Computed values

## amorphous BN with sp² bonding, one Kr atom, at one cell's bottleneck, in a ring of 7 B and 7 N atoms, centred 0.92 Å from the nearest atom of the undisturbed glass, closest contact Kr to B 1.93 Å, at the transition state
r²SCAN+rVV10 results
remark: the glass is a bond-switching model; bonds of the glass change
highest harmonic frequency of the guest (host atoms fixed): 310 1/cm
2nd highest harmonic vibrational wavenumber of the guest in the rigid glass: 180 1/cm

## neutral Al atom interacting with a neutral Ba atom in vacuum, lowest electronic state found, head-on collision, by centre-of-mass energy
scalar-relativistic LDA results
remark: not checked against measurements
distance of closest approach at 1 eV: 2.230 Å
distance of closest approach at 3 eV: 2.028 Å
distance of closest approach at 10 eV: 1.732 Å
distance of closest approach at 30 eV: 1.437 Å
distance of closest approach at 100 eV: 1.092 Å
distance of closest approach at 300 eV: 0.798 Å

## transformation of H$_3$PO$_4$ plus Ge(OH)$_4$ into H$_2$O plus P(O)(OH)$_2$(OGe(OH)$_3$) under aqueous conditions, undissociated molecules at 1 mol/L in pure water, no explicit solvent
r²SCAN-D4/SMD//B3LYP-D4 results
remark: checked against only a few measurements
free-energy change ΔG from reactants to products at 25 °C: 7.5 kJ/mol

## interstitial Ca atom in sp²-bonded a-BN, charge 0, mean over cells
DD-PBE0 on r²SCAN geometries results
remark: not checked against measurements; the glass is a bond-switching model; the guest binds to a flaw of the glass in some cells; a lower path may be missing
migration barrier over 10 Å from the lowest-energy site: 3.11 eV

## clean TiN(100), reaction BuNH2 → C4H10N* + H* (by C-H scission, with the H going to the surface's N; BuNH2 = butylamine), 1.16 nm² cell
r²SCAN+rVV10 results
length of the H-N bond created by the reaction, measured in the product: 1.04 Å

## aqueous oxidation of the Si-Si bond of SiH(OSiH3)(SiH3)-SiH3 (a cluster model of silicon's native oxide) by H2O2, 3 further explicit waters, etchant at 1 mol/L, multistep oxidation
ωB97M-V/C-PCM//B3LYP-D4 results
remark: this method missed its lab check
Gibbs energy of activation at 25 °C taken as the largest increase from the reactants or any preceding minimum: 100.9 kJ/mol
per-bond log10 TST rate (rate in s⁻¹) for 1 M etchant at T = 25 °C: -4.9

## ordered Hf$_{0.5}$Zr$_{0.5}$O$_2$ in Pc, interstitial Mn diffusion, an ordered alloy, path: the lowest for long-range travel along one line, charge 0
r²SCAN results
remark: a change of spin could lower the barrier; a rival form or path lies close; the supercell may bias an open shell's anisotropy; not checked against measurements
strain derivative of the migration barrier for biaxial strain in the (001) plane (tensile positive): -150 meV/%
strain derivative of the migration barrier for uniaxial stress along [100] (tensile strain positive): -49 meV/%

## SiCl2N(C(CH3)(NCH(CH3)2))(CH(CH3)2) adsorbed on Co/Si-terminated CoSi2(110)
rev-vdW-DF2 results
maximum Si-Cl bond length within the adsorbate: 2.13 Å

## AlN(10-10) slab with a single H adsorbed on every top-layer N and a single NH$_2$ on every top-layer Al, band of the wag of NH2 bonded to Al (one mode per cell) at the reacting site after the step N-H* + Hf(NMe2)4 → N-Hf(NMe2)3* + HNMe2, 0.9 nm² cell
PBEsol results
remark: not checked against measurements; the product may have lower forms; less sure, as it couples to atoms that were held; rough, from few k-points
infrared intensity per cell, sum of the two in-plane polarizations: 160 km/mol

## bare Cu(111), reaction SiMe3Cl → SiMe3* + Cl* (SiMe3Cl = chlorotrimethylsilane), 0.88 nm² cell, gas at 10 Pa
transition-state theory on r²SCAN+rVV10 results
remark: this method missed its lab check on sticking probabilities; the product can fall back, so it assumes a further step that takes 1 s
log₁₀ of the net reaction rate per surface site (s⁻¹) at 150 °C, side reactions ignored: -4.7
log₁₀ of the net reaction rate per surface site (s⁻¹) at 250 °C, side reactions ignored: -3.7
log₁₀ of the net reaction rate per surface site (s⁻¹) at 350 °C, side reactions ignored: -4.3
log₁₀ of the net reaction rate per surface site (s⁻¹) at 450 °C, side reactions ignored: -5.3

## glassy HfSiO$_4$, reaction Hf-O + NH3 → Hf-NH2 + H-O of one molecule with one Hf-O bond, at one 2.16 Å bond picked as typical, with the attacked Hf bonded to 7 O, and the leaving O to 3 Hf at angles of 90° and 147° to the bond
PBE0-D3(BJ) on r²SCAN+rVV10 geometries results
remark: barely checked against measurements; a learned potential made the glass; other bonds change too; probably about 0.2 eV too low, to judge by coupled cluster on molecules; the search is unsure in glasses with a metal; the attacked bond doesn't fully break
E(TS) − E(free molecule) − E(empty glass): 1.18 eV

## Ga$_{0.75}$Sc$_{0.25}$N with 4.17% cation-site B doping in the layered-hexagonal (h-BN-type) phase, layers held planar, stress-free, one quasi-random Ga34Sc12B2N48 cell
PBEsol results
remark: not checked against measurements
lattice parameter a: 3.366 Å
lattice parameter c: 4.670 Å

## clean W(110), trichloro(cyclopentadienyl)hafnium adsorbed on a full inhibitor layer of bis(dimethylamino)dimethylsilane (bound by SiMe2(NMe2)2 → SiC4H12N* + C2H6N*; 1.3 per nm²), 1.48 nm² cell
transition-state theory on optB88-vdW//r²SCAN+rVV10 results
remark: not checked against measurements; with estimated vibrations
log10[k$_{des}$,mol (s⁻¹)] at 150 °C: 11.1
log10[k$_{des}$,mol (s⁻¹)] at 250 °C: 12.4

## TaCl4 in C2/m
r²SCAN+rVV10//rev-vdW-DF2 results
remark: not checked against measurements
enthalpy of formation at 298 K from solid Ta and Cl$_2$ gas at 1 bar (harmonic approximation): -1.610 eV/atom

## atomic O adsorbed on bare monoclinic HfO2(001), coverage 0.95 per nm²
RPBE-D3//r²SCAN+rVV10 results
remark: not checked against measurements; the surface is metastable, as it has a lower form
binding energy to the surface (negative if bound): -2.74 eV
adsorption energy referenced to half a gas-phase O$_2$ molecule: 0.15 eV

## the gas-phase dissociative ionization e⁻ + InBr3(CO) → InBr2(CO)⁺ + Br + 2 e⁻
B2GP-PLYP-D3(BJ)//ωB97X-D3(BJ) results
remark: not checked against measurements
thermochemical threshold at 0 K: 10.69 eV